First-principles data

Bi3SbTe6 (R-3m), N at an interstitial site, an ordered alloy by r2SCAN+rVV10 -> distance from the N atom to its nearest neighbour, Te (charge -1) 2.07 Å